First-principles data

| crystal | space group | theory | remark | result |
|---|---|---|---|---|
| orthorhombic Se$_{2}$SnZn | Imma | rev-vdW-DF2 | - | D$_{calc}$ 5.288 g/cm3; mean distance to the closest neighbouring atom 2.631 Å; cell length a 7.193 Å; b 7.241 Å; c lattice constant 8.248 Å; average of the 4 shortest interatomic distances from the Se site 2.718 Å |
| monoclinic CrF$_{5}$Mg | C2/c | PBE+U | - | ΔH$_{f}$ -3.35 eV/atom |
| C40 CrSi2 | P6222 | r2SCAN | - | lowest q = 0 optical phonon frequency ν$_{opt}$ (minus sign if imaginary) 210.5 cm^-1 |
| tetragonal Al$_{4}$CoIr$_{2}$Ni | I4mm | SevenNet-l3i5 (machine-learned potential) | doubtful: it relaxed to a cell whose proportions differ from the given one's by over 8% | ΔH$_{f}$ -0.82 eV/atom |